First-principles data

Crystal & Space group & Case & Functional & Remark & Result \\
\hline
ordered Sr0.8Ba0.2S & I4/mmm, #139 & - & SOGGA11 & - & volume 29.6 Å³ per atom \\
CeFe2Si2 & I4/mmm, #139 & - & HSE & - & density of states within about 0.2 eV of the Fermi energy 0.500 states/eV per atom \\
o-HfO2 & Pca21, #29 & -1% biaxial strain in the (001) plane & GGA-PBEsol & - & energy relative to the unstrained structure 3.327 meV/atom; average in-plane stress (σ_xx + σ_yy)/2 (tensile > 0) -4.924 GPa \\
Y3Ga2InN6 & C2/m, #12 & - & PET-MAD-S 1.6 (machine-learned potential) & - & ΔE_f -0.96 eV per atom \\
In2TlAl2Sb5 & Imm2, #44 & - & SCAN+rVV10 & - & ΔE_f -0.10 eV per atom \\
PtGeSi & Imm2, #44 & - & vdW-DF-cx & - & computed band gap 0.00 eV \\
Hg4CdSeTe4 & R3m & - & PET-OMAD-S (machine-learned potential) & without LO-TO splitting & top zone-centre optical mode 161 cm-1 \\
Ru2Pt & P-6m2, #187 & - & GGA-PBEsol & - & computed band gap 0.00 eV \\